Relaxed structures from a DFT study of these cases:
- N on O's site with added H near the interface of amorphous Al2O3 on amorphous In3GaZn2O8
- N on O's site near the interface of amorphous Al2O3 on amorphous In3GaZn2O8

They can include metastable forms and reference structures, such as a clean host or a free molecule. Learned potentials proposed many of the starting structures, and made any amorphous part.

A periodic cell (Al52Ga10HIn30NO157Zn20, charge +3, net moment 1 μB), relaxed in r2SCAN:
271
Lattice="11 0 0 0 11 0 0 0 26.1985" pbc="T T T"
O 0.386 10.079 0.21
O 7.566 9.489 0.262
In 8.255 3.553 0.425
In 2.563 3.732 0.631
O 5.543 7.147 0.601
Zn 3.648 0.352 0.818
Zn 7.017 0.267 0.865
O 9.275 5.202 1.004
Ga 5.728 5.258 1.036
In 3.493 7.465 1.114
In 9.441 9.161 1.067
O 5.99 3.209 1.164
O 1.357 7.737 1.181
O 3.85 5.219 1.409
In 0.141 6.027 1.43
Zn 0.054 2.47 1.633
O 3.282 9.672 1.741
O 9.19 2.296 1.758
O 3.276 2.062 1.937
Zn 1.35 9.762 1.969
O 1.052 4.016 2.302
O 5.824 0.157 2.424
O 9.471 7.529 2.362
O 8.83 10.6 2.534
O 0.827 0.827 2.573
O 6.568 5.615 2.703
Zn 8.482 5.798 2.676
In 5.306 2.156 2.788
O 3.992 7.242 3.192
Zn 4.013 5.17 3.385
Ga 10.28 0.156 3.526
Ga 2.288 1.576 3.481
Zn 8.858 2.812 3.558
O 0.196 9.484 3.594
In 4.277 9.505 3.57
O 0.552 6.527 3.658
O 7.156 2.018 3.934
O 9.471 4.575 4.067
Ga 10.185 7.777 4.066
In 7.227 10.757 4.109
O 4.629 3.534 4.227
O 6.155 8.968 4.164
O 3.484 0.394 4.273
Zn 2.316 7.146 4.272
In 0.613 4.449 4.37
In 6.293 6.909 4.414
O 10.097 1.61 4.638
O 2.569 5.307 4.832
O 1.712 2.587 4.936
O 8.466 7.172 4.906
O 2.918 8.759 5.181
Zn 1.15 9.514 5.311
O 8.863 10.309 5.48
In 6.283 2.877 5.61
O 6.754 5.003 5.59
O 6.239 0.493 5.94
O 10.779 8.16 5.863
Zn 4.223 0.478 6.039
In 8.831 5.153 6.011
In 3.208 3.846 6.061
O 5.1 7 6.147
In 9.178 1.172 6.45
Zn 1.148 1.556 6.603
O 4.497 2.328 6.642
O 0.035 4.79 6.581
In 8.744 8.522 6.641
O 8.178 3.077 6.689
O 1.209 10.677 6.803
Zn 0.281 6.678 7.085
In 3.819 8.26 7.081
Zn 5.765 5.56 7.181
O 9.251 6.623 7.553
O 2.072 2.913 7.666
O 4.17 10.316 7.698
O 1.729 7.827 7.824
O 4.109 4.698 7.945
O 7.097 8.863 7.857
O 10.607 1.713 7.977
In 6.301 10.839 7.985
O 8.142 0.766 8.222
Ga 0.939 9.532 8.178
In 0.313 3.679 8.518
In 3.909 2.604 8.688
In 7.563 2.975 8.707
O 6.768 5.012 8.804
O 10.196 9.44 8.857
O 5.783 1.744 9.009
O 4.346 7.65 9.092
Zn 8.531 5.887 9.166
O 9.471 4.175 9.47
In 9.546 0.484 9.65
In 6.487 8.136 9.693
In 4.68 5.469 9.827
Zn 2.28 7.525 9.777
O 1.844 9.646 9.81
In 3.805 10.332 9.902
O 5.865 10.098 10.135
O 3.057 1.274 10.27
O 0.411 6.819 10.269
Ga 10.179 8.206 10.329
O 1.58 3.726 10.43
O 8.491 7.415 10.433
H 0.438 2.079 10.713
O 7.892 2.199 10.661
O 4.546 3.533 10.691
O 10.91 1.308 10.997
Zn 5.946 2.024 11.001
O 5.993 6.556 11.063
O 3.045 6.254 11.155
Ga 2.957 2.802 11.343
N 8.385 10.476 11.304
Zn 1.09 10.761 11.282
In 8.994 3.645 11.498
In 1.127 5.416 11.668
O 10.778 9.302 11.682
O 3.795 9.386 11.877
Zn 7.742 6.811 12.244
Zn 5.775 10.245 12.206
In 4.519 7.391 12.284
O 10.733 3.957 12.413
O 8.605 10.636 12.514
O 5.549 1.085 12.601
O 7.92 4.905 12.725
O 6.28 8.48 12.801
O 1.742 0.168 13.066
O 2.961 2.935 13.195
Ga 10.077 9.12 13.362
O 8.798 7.804 13.61
In 2.579 9.329 13.586
O 0.891 5.647 13.902
O 3.475 7.435 14.005
Ga 1.914 1.651 14.053
Al 10.893 4.21 14.123
O 0.717 8.513 14.114
Ga 6.189 1.675 14.22
O 5.85 3.58 14.205
Al 7.586 4.174 14.311
O 8.008 2.336 14.351
Zn 4.039 4.056 14.446
In 7.16 8.706 14.637
O 0.673 2.794 14.761
O 6.586 10.724 14.796
Al 0.784 7.011 14.993
O 9.702 10.109 14.963
O 9.471 4.486 15.116
O 7.294 5.595 15.446
In 9.181 1.063 15.473
O 3.117 9.343 15.641
O 4.125 5.627 15.847
Al 3.709 7.553 15.824
O 1.958 0.982 15.859
O 10.262 7.195 15.949
Al 8.973 5.962 16.029
O 5.663 7.652 15.969
O 5.375 1.579 16.065
O 2.005 6.776 16.198
O 3.048 3.378 16.297
Al 9.884 8.934 16.321
Al 5.806 5.823 16.441
Al 6.258 0.106 16.485
Al 2.003 10.359 16.458
Al 1.213 2.543 16.562
O 8.151 8.506 16.606
Al 2.463 5.105 16.68
O 10.441 1.996 16.871
O 7.935 0.362 17.005
O 0.707 4.278 17.039
O 0.418 9.695 17.022
Al 4.612 2.815 17.085
O 5.751 4.165 17.339
Al 9.845 3.6 17.431
O 5.563 9.802 17.408
Al 6.62 8.256 17.511
O 8.954 5.164 17.619
O 3.817 7.798 17.833
O 8.12 2.887 17.89
O 6.681 6.409 17.991
O 2.77 10.506 18.099
Al 7.312 4.454 18.171
O 2.607 5.278 18.432
Al 4.161 9.418 18.377
Al 7.967 1.26 18.509
O 1.505 2.37 18.514
O 4.204 1.997 18.588
Al 0.778 9.615 18.782
Al 2.73 6.955 18.942
Al 2.64 1.099 19.058
Al 1.135 4.391 19.059
O 6.483 0.612 19.215
O 10.374 3.497 19.201
O 1.384 8.046 19.198
O 6.862 8.553 19.271
O 10.154 9.119 19.356
O 9.397 0.89 19.477
Al 10.955 1.806 19.507
O 0.099 5.792 19.453
O 0.921 0.186 19.601
Al 7.248 6.826 19.733
O 7.561 4.739 19.911
Al 9.481 5.06 19.969
Al 10.679 7.449 19.965
Al 5.137 1.536 20.101
O 8.961 6.824 20.052
O 4.532 9.385 20.149
Al 6.39 9.977 20.355
Al 9.477 10.361 20.381
O 3.468 6.781 20.532
O 3.399 0.89 20.627
O 1.902 4.252 20.825
O 5.962 6.386 20.877
O 5.99 2.824 21.023
O 7.972 10.219 21.144
O 0.554 1.917 21.215
Al 4.85 7.733 21.328
Al 6.175 4.634 21.35
O 5.614 0.343 21.456
Al 0.99 0.215 21.606
O 9.871 4.652 21.641
Al 2.972 5.474 21.599
O 2.068 9.815 21.58
Al 3.818 10.388 21.633
O 0.139 7.457 21.67
O 10.433 10.447 21.821
O 6.175 8.78 21.967
Al 1.417 3.112 22.102
O 4.396 4.576 22.177
Al 6.559 1.655 22.388
Al 1.698 8.17 22.418
Al 0.12 5.771 22.557
O 3.654 8.342 22.579
O 8.219 2.279 22.723
O 1.917 6.301 22.75
Al 7.526 9.572 22.729
O 7.215 4.862 22.845
O 2.809 2.47 23.026
Al 8.842 4.093 22.988
O 0.659 4.063 23.328
O 3.999 10.927 23.384
O 1.083 0.508 23.461
Al 4.188 3.446 23.533
O 8.955 8.876 23.513
Al 10.405 9.961 23.502
O 7.026 0.083 23.618
O 5.617 2.411 23.719
O 9.835 5.874 23.805
Al 2.712 0.945 23.947
O 0.755 8.832 23.882
O 5.009 6.444 23.996
Al 6.548 5.765 24.24
Al 4.152 7.91 24.221
Al 8.611 1.551 24.321
Al 5.43 10.8 24.431
Al 9.236 7.353 24.471
O 9.868 0.324 24.601
O 9.363 3.364 24.619
O 5.4 9.083 24.831
O 7.543 7.099 24.887
Al 0.083 3.877 24.972
O 4.019 3.403 25.31
O 2.814 8.028 25.34
Al 0.57 0.629 25.384
O 2.376 0.669 25.612
Al 5.7 2.596 25.612
O 6.573 4.596 25.569
Al 1.03 8.411 25.647
O 7.491 1.797 25.689
O 10.275 7.787 25.811
O 5.206 0.785 25.878
O 0.47 2.359 25.877
Al 6.551 8.211 25.868
O 1.039 4.977 25.964

A periodic cell (Al52Ga10HIn30NO157Zn20, charge +4), relaxed in r2SCAN:
271
Lattice="11 0 0 0 11 0 0 0 26.1985" pbc="T T T"
O 0.386 10.074 0.22
O 7.564 9.488 0.269
In 8.269 3.548 0.421
In 2.572 3.738 0.626
O 5.554 7.149 0.617
Zn 3.65 0.351 0.821
Zn 6.998 0.259 0.862
O 9.279 5.197 1.026
Ga 5.737 5.259 1.038
In 3.504 7.465 1.119
In 9.437 9.157 1.071
O 6.001 3.215 1.167
O 1.365 7.733 1.194
O 3.858 5.22 1.414
In 0.141 6.033 1.433
Zn 0.064 2.496 1.623
O 9.203 2.298 1.768
O 3.287 9.671 1.754
O 3.285 2.067 1.944
Zn 1.354 9.751 1.969
O 1.06 4.034 2.314
O 5.819 0.165 2.439
O 9.456 7.536 2.387
O 8.829 10.596 2.544
O 0.836 0.846 2.557
O 6.563 5.614 2.721
Zn 8.474 5.804 2.68
In 5.318 2.165 2.786
O 3.992 7.237 3.21
Zn 4.014 5.165 3.383
Ga 10.297 0.176 3.482
Ga 2.29 1.588 3.48
Zn 8.86 2.815 3.561
O 0.2 9.499 3.599
In 4.266 9.506 3.589
O 0.535 6.542 3.691
O 7.164 2.015 3.95
O 9.472 4.574 4.083
Ga 10.159 7.797 4.091
O 6.149 8.97 4.15
In 7.226 10.751 4.116
O 4.622 3.527 4.229
O 3.436 0.375 4.296
Zn 2.305 7.153 4.267
In 0.614 4.46 4.375
In 6.288 6.92 4.421
O 10.098 1.591 4.637
O 2.574 5.318 4.844
O 1.708 2.596 4.939
O 8.447 7.178 4.947
O 2.924 8.738 5.214
Zn 1.158 9.512 5.306
O 8.808 10.282 5.53
In 6.274 2.871 5.616
O 6.73 4.996 5.591
O 6.208 0.488 5.943
O 10.751 8.186 5.877
Zn 4.202 0.486 6.046
In 8.813 5.157 6.01
In 3.207 3.856 6.064
O 5.201 7.085 6.223
In 9.168 1.163 6.431
Zn 1.162 1.551 6.593
O 4.484 2.343 6.648
O 0.043 4.787 6.599
O 8.185 3.087 6.677
In 8.719 8.52 6.72
O 1.209 10.677 6.798
Zn 0.269 6.682 7.045
In 3.812 8.246 7.125
Zn 5.785 5.571 7.19
O 9.245 6.596 7.566
O 2.074 2.921 7.67
O 4.158 10.32 7.694
O 1.688 7.819 7.823
O 10.613 1.687 7.968
O 4.114 4.751 7.956
In 6.28 10.841 7.995
O 7.163 8.897 8.069
O 8.129 0.785 8.188
Ga 0.921 9.52 8.159
In 0.314 3.653 8.515
In 3.921 2.649 8.698
In 7.581 2.951 8.697
O 6.782 4.971 8.807
O 10.182 9.353 8.82
O 5.791 1.782 8.973
Zn 8.515 5.847 9.168
O 4.18 7.745 9.181
O 9.496 4.135 9.473
In 9.566 0.472 9.606
In 4.781 5.538 9.821
Zn 2.322 7.482 9.779
O 1.737 9.73 9.825
In 3.75 10.27 9.868
In 6.867 8.461 10.094
O 5.802 10.273 10.2
O 3.099 1.282 10.27
Ga 10.277 8.197 10.337
O 1.586 3.712 10.436
O 0.563 6.893 10.438
O 8.672 7.279 10.501
O 7.882 2.148 10.643
H 0.457 2.152 10.728
O 4.572 3.568 10.671
O 10.864 1.419 11.006
Zn 5.932 2.001 10.975
O 6.096 6.668 11.028
N 8.276 10.268 11.014
O 3.154 6.156 11.225
Ga 3.003 2.807 11.334
Zn 1.027 10.835 11.295
In 9.082 3.489 11.495
In 1.239 5.382 11.739
O 10.523 9.478 11.668
O 3.732 9.385 11.863
O 8.025 10.742 12.093
Zn 7.844 6.614 12.232
In 4.543 7.409 12.259
Zn 5.579 10.347 12.324
O 10.745 4.034 12.421
O 5.447 1.193 12.637
O 7.915 4.756 12.665
O 6.22 8.594 12.752
O 1.699 0.146 13.077
O 2.921 2.957 13.185
Ga 10.095 8.993 13.374
O 8.73 7.774 13.559
In 2.573 9.314 13.585
Ga 1.91 1.643 14.044
O 0.995 5.561 13.977
O 3.51 7.443 14.001
O 0.734 8.377 13.965
Al 10.906 4.187 14.14
Ga 6.173 1.702 14.247
O 5.85 3.599 14.248
O 8.012 2.311 14.345
Al 7.601 4.153 14.304
Zn 4.029 4.061 14.441
In 7.104 8.693 14.598
O 0.608 2.72 14.745
O 6.57 10.726 14.777
O 9.697 10.079 14.882
Al 0.807 6.967 14.999
O 9.455 4.501 15.064
O 7.293 5.612 15.4
In 9.211 1.061 15.469
O 3.083 9.335 15.628
O 4.119 5.628 15.845
Al 3.712 7.55 15.825
O 1.976 0.987 15.851
O 10.255 7.209 15.891
O 5.66 7.651 15.948
Al 8.966 5.963 16.003
O 5.382 1.574 16.073
O 2.009 6.792 16.22
O 3.044 3.375 16.28
Al 9.86 8.941 16.303
Al 5.811 5.814 16.419
Al 6.269 0.099 16.479
Al 2.006 10.37 16.462
Al 1.213 2.535 16.561
O 8.138 8.507 16.565
Al 2.457 5.102 16.673
O 10.445 1.982 16.888
O 7.957 0.347 16.987
O 0.698 4.271 17.003
O 0.4 9.708 16.992
Al 4.613 2.818 17.081
O 5.761 4.163 17.322
Al 9.849 3.592 17.449
O 5.563 9.796 17.39
Al 6.618 8.251 17.497
O 8.953 5.155 17.582
O 3.827 7.799 17.827
O 8.125 2.879 17.886
O 6.689 6.409 17.967
O 2.776 10.507 18.091
Al 7.317 4.449 18.162
O 2.601 5.272 18.424
Al 4.168 9.418 18.377
Al 7.975 1.249 18.5
O 1.508 2.376 18.509
O 4.205 2.003 18.584
Al 0.767 9.614 18.765
Al 2.731 6.954 18.931
Al 2.644 1.101 19.057
Al 1.142 4.387 19.075
O 6.486 0.605 19.197
O 10.38 3.495 19.206
O 1.381 8.046 19.172
O 6.865 8.551 19.256
O 10.149 9.117 19.342
O 0.098 5.787 19.447
O 9.401 0.885 19.476
Al 10.959 1.8 19.507
O 0.925 0.183 19.587
Al 7.251 6.823 19.722
O 7.569 4.742 19.899
Al 9.483 5.062 19.984
O 8.963 6.824 20.045
Al 10.682 7.448 19.959
Al 5.145 1.536 20.093
O 4.537 9.384 20.146
Al 6.397 9.97 20.352
Al 9.481 10.355 20.38
O 3.463 6.782 20.524
O 3.407 0.889 20.621
O 1.907 4.25 20.826
O 5.962 6.383 20.865
O 5.997 2.824 21.018
O 7.976 10.213 21.142
O 0.566 1.91 21.211
Al 6.175 4.634 21.35
Al 4.85 7.731 21.321
O 5.623 0.343 21.448
Al 0.997 0.208 21.607
O 9.874 4.652 21.65
Al 2.976 5.476 21.599
O 2.078 9.813 21.58
Al 3.827 10.392 21.629
O 0.149 7.454 21.661
O 10.441 10.439 21.817
O 6.178 8.776 21.961
Al 1.425 3.107 22.104
O 4.4 4.577 22.178
Al 6.562 1.656 22.384
Al 1.705 8.167 22.418
Al 0.127 5.771 22.562
O 3.659 8.331 22.58
O 8.223 2.275 22.726
Al 7.531 9.566 22.729
O 7.219 4.862 22.843
O 1.922 6.299 22.754
O 2.815 2.465 23.03
Al 8.842 4.083 22.99
O 0.667 4.059 23.328
O 4.006 10.925 23.381
O 1.087 0.501 23.462
Al 4.192 3.446 23.534
O 8.961 8.874 23.517
Al 10.412 9.96 23.501
O 7.033 0.08 23.619
O 5.623 2.411 23.72
O 9.85 5.874 23.816
Al 2.716 0.938 23.948
O 0.757 8.824 23.887
O 5.012 6.436 24.017
Al 6.557 5.762 24.242
Al 4.154 7.903 24.224
Al 8.608 1.537 24.321
Al 5.435 10.796 24.431
Al 9.245 7.352 24.476
O 9.873 0.32 24.605
O 9.367 3.361 24.623
O 5.402 9.079 24.833
O 7.551 7.097 24.891
Al 0.088 3.879 24.968
O 4.029 3.402 25.313
Al 0.573 0.626 25.388
O 2.819 8.027 25.35
O 2.38 0.661 25.614
Al 5.708 2.596 25.612
O 6.587 4.596 25.574
O 7.495 1.793 25.695
Al 1.035 8.407 25.651
O 10.279 7.779 25.827
O 5.211 0.782 25.883
O 0.48 2.361 25.876
Al 6.554 8.208 25.868
O 1.039 4.975 25.971

A periodic cell (Al52Ga10HIn30NO157Zn20, charge +4, net moment 2 μB), relaxed in r2SCAN:
271
Lattice="11 0 0 0 11 0 0 0 26.1985" pbc="T T T"
O 0.388 10.079 0.222
O 7.565 9.483 0.276
In 8.273 3.542 0.419
In 2.567 3.738 0.622
O 5.561 7.146 0.625
Zn 3.642 0.352 0.816
Zn 6.992 0.254 0.858
O 9.281 5.189 1.031
Ga 5.739 5.254 1.04
In 3.509 7.464 1.118
In 9.443 9.166 1.067
O 5.996 3.209 1.172
O 1.372 7.738 1.197
O 3.857 5.218 1.415
In 0.141 6.04 1.42
Zn 0.065 2.49 1.624
O 9.205 2.292 1.769
O 3.288 9.675 1.751
O 3.285 2.066 1.942
Zn 1.356 9.756 1.97
O 1.063 4.029 2.309
O 5.823 0.152 2.445
O 9.475 7.534 2.373
O 0.836 0.84 2.57
O 8.834 10.594 2.55
O 6.571 5.608 2.721
Zn 8.481 5.807 2.682
In 5.313 2.156 2.787
O 4.01 7.241 3.206
Zn 4.008 5.16 3.381
Ga 10.294 0.174 3.503
Ga 2.294 1.586 3.479
Zn 8.866 2.817 3.558
O 0.203 9.497 3.603
In 4.285 9.518 3.572
O 0.555 6.54 3.68
O 7.166 2.02 3.942
O 9.481 4.572 4.089
Ga 10.187 7.791 4.073
In 7.234 10.757 4.113
O 4.627 3.527 4.233
O 6.15 8.978 4.2
O 3.47 0.395 4.289
Zn 2.325 7.152 4.266
In 0.619 4.462 4.367
In 6.278 6.914 4.408
O 10.102 1.602 4.649
O 2.575 5.313 4.841
O 1.709 2.596 4.935
O 8.462 7.172 4.912
O 2.925 8.759 5.191
Zn 1.159 9.522 5.309
O 8.841 10.303 5.507
In 6.28 2.879 5.608
O 6.748 5.001 5.595
O 10.772 8.178 5.875
Zn 4.225 0.484 6.044
O 6.241 0.509 5.952
In 8.824 5.16 6.013
In 3.206 3.843 6.058
O 5.12 7.011 6.164
In 9.158 1.173 6.442
Zn 1.139 1.559 6.583
O 0.044 4.798 6.608
In 8.729 8.517 6.646
O 4.495 2.335 6.65
O 8.174 3.085 6.696
O 1.228 10.683 6.804
Zn 0.279 6.689 7.075
In 3.828 8.266 7.083
Zn 5.766 5.558 7.184
O 9.244 6.621 7.554
O 2.067 2.912 7.662
O 4.173 10.322 7.705
O 1.734 7.828 7.823
O 4.104 4.709 7.947
O 7.102 8.873 7.886
O 10.604 1.71 7.963
In 6.298 10.846 7.995
O 8.137 0.778 8.222
Ga 0.947 9.532 8.168
In 0.313 3.668 8.516
In 3.905 2.618 8.69
In 7.562 2.972 8.709
O 6.771 5.003 8.805
O 10.205 9.438 8.846
O 5.778 1.753 9.01
O 4.348 7.661 9.094
Zn 8.53 5.88 9.169
O 9.482 4.169 9.466
In 9.564 0.478 9.618
In 6.489 8.163 9.723
In 4.677 5.481 9.823
Zn 2.281 7.54 9.778
O 1.844 9.654 9.804
In 3.801 10.344 9.912
O 5.857 10.121 10.148
O 3.053 1.289 10.261
O 0.407 6.829 10.263
Ga 10.171 8.214 10.326
O 1.586 3.743 10.409
O 8.489 7.41 10.424
H 0.441 2.075 10.704
O 7.884 2.2 10.657
O 4.539 3.546 10.681
O 10.907 1.306 10.977
Zn 5.941 2.028 11.002
O 3.042 6.264 11.147
O 5.985 6.567 11.054
N 8.4 10.431 11.213
Ga 2.955 2.812 11.34
Zn 1.084 10.756 11.288
In 9.002 3.623 11.5
In 1.127 5.428 11.661
O 10.771 9.308 11.68
O 3.784 9.387 11.875
Zn 7.743 6.802 12.24
Zn 5.757 10.257 12.245
In 4.514 7.395 12.289
O 10.747 3.953 12.387
O 8.526 10.6 12.433
O 5.524 1.099 12.598
O 7.9 4.896 12.68
O 6.274 8.482 12.789
O 1.756 0.182 13.051
O 2.947 2.953 13.182
Ga 10.07 9.114 13.359
O 8.788 7.803 13.593
In 2.575 9.337 13.591
O 0.889 5.658 13.87
O 3.467 7.437 14.001
Ga 1.912 1.66 14.051
Al 10.895 4.215 14.101
O 0.714 8.515 14.099
Ga 6.18 1.688 14.216
O 5.845 3.59 14.184
O 8.002 2.338 14.326
Al 7.586 4.186 14.286
Zn 4.038 4.058 14.457
In 7.15 8.699 14.636
O 0.67 2.805 14.752
O 6.569 10.72 14.777
O 9.689 10.113 14.942
O 9.449 4.513 15.035
Al 0.78 7.012 14.98
O 7.283 5.611 15.417
In 9.167 1.069 15.468
O 3.108 9.344 15.637
O 1.949 0.984 15.848
O 4.123 5.63 15.847
Al 3.703 7.553 15.827
O 10.253 7.199 15.926
Al 8.97 5.956 15.999
O 5.658 7.657 15.964
O 5.367 1.582 16.05
O 1.997 6.77 16.185
O 3.046 3.379 16.288
Al 9.878 8.938 16.311
Al 5.808 5.826 16.434
Al 6.245 0.103 16.47
Al 1.999 10.363 16.459
Al 1.204 2.544 16.559
O 8.146 8.519 16.596
Al 2.455 5.104 16.682
O 10.431 2 16.857
O 7.92 0.368 16.993
O 0.699 4.275 17.038
O 0.41 9.698 17.016
Al 4.612 2.817 17.082
O 5.757 4.163 17.325
O 5.559 9.803 17.403
Al 9.84 3.586 17.463
Al 6.62 8.259 17.51
O 8.947 5.146 17.579
O 3.809 7.8 17.827
O 8.118 2.878 17.908
O 6.685 6.41 17.983
O 2.771 10.508 18.093
Al 7.313 4.45 18.167
O 2.601 5.278 18.431
Al 4.16 9.418 18.378
Al 7.963 1.247 18.511
O 1.498 2.361 18.509
O 4.206 1.997 18.585
Al 0.768 9.61 18.779
Al 2.729 6.955 18.944
Al 2.641 1.097 19.057
Al 1.134 4.389 19.067
O 6.482 0.602 19.222
O 10.375 3.489 19.217
O 1.38 8.042 19.195
O 6.862 8.552 19.27
O 10.149 9.112 19.357
O 9.4 0.878 19.473
Al 10.957 1.796 19.518
O 0.092 5.784 19.461
O 0.923 0.176 19.605
Al 7.249 6.824 19.731
O 7.565 4.74 19.907
Al 9.479 5.058 19.995
Al 10.678 7.445 19.971
Al 5.137 1.533 20.1
O 8.96 6.821 20.059
O 4.533 9.382 20.151
Al 6.393 9.973 20.36
Al 9.478 10.353 20.385
O 3.468 6.778 20.53
O 3.403 0.887 20.623
O 1.908 4.246 20.825
O 5.964 6.384 20.878
O 5.99 2.823 21.024
O 0.561 1.908 21.221
O 7.974 10.216 21.151
Al 4.851 7.733 21.324
Al 6.174 4.634 21.353
O 5.614 0.341 21.464
Al 0.993 0.205 21.609
Al 2.976 5.471 21.6
O 2.076 9.811 21.591
Al 3.824 10.389 21.635
O 9.868 4.649 21.662
O 0.143 7.45 21.675
O 10.436 10.438 21.824
O 6.176 8.777 21.971
Al 1.427 3.105 22.104
O 4.401 4.577 22.184
Al 6.555 1.655 22.385
Al 1.704 8.162 22.423
Al 0.129 5.766 22.57
O 3.66 8.327 22.585
O 8.218 2.264 22.725
Al 7.533 9.562 22.735
O 7.218 4.853 22.849
O 1.924 6.295 22.756
O 2.817 2.46 23.029
Al 8.834 4.061 22.988
O 0.673 4.056 23.329
O 4.002 10.918 23.391
O 1.081 0.499 23.469
Al 4.192 3.442 23.536
O 8.962 8.869 23.524
Al 10.413 9.956 23.505
O 7.039 0.078 23.631
O 5.622 2.406 23.726
O 9.869 5.868 23.839
Al 2.712 0.935 23.948
O 0.76 8.823 23.892
O 5.016 6.433 24.032
Al 6.561 5.756 24.248
Al 4.158 7.901 24.225
Al 8.592 1.517 24.32
Al 5.434 10.793 24.434
Al 9.252 7.347 24.482
O 9.868 0.314 24.611
O 9.36 3.354 24.622
O 5.407 9.076 24.837
O 7.558 7.089 24.897
Al 0.078 3.889 24.965
O 4.028 3.401 25.316
Al 0.568 0.633 25.385
O 2.824 8.029 25.352
O 2.374 0.672 25.616
Al 5.706 2.595 25.616
O 6.588 4.589 25.58
O 7.491 1.788 25.701
Al 1.04 8.411 25.654
O 10.286 7.779 25.833
O 5.21 0.777 25.888
O 0.474 2.368 25.877
Al 6.559 8.201 25.87
O 1.04 4.98 25.968
